First-principles data

Task: estimate the DFT-PBEsol result for Cs3K2LiBi2 (R-3m).
Answer: formation energy from the elements -0.42 eV/atom

Task: estimate the DFT-PBEsol result for Ge_Sn (site 2 of 2) in strontium tin oxide Sr₉Sn₃O₂ (P3̄m1, no. 164) (1 in 6).
Answer: substitutional energy 0.69 eV